1. HfNb3O8 (C222): LAK (remark: doubtful: it includes the strain energy of another functional's geometry) ΔHf -2.87 eV atom⁻¹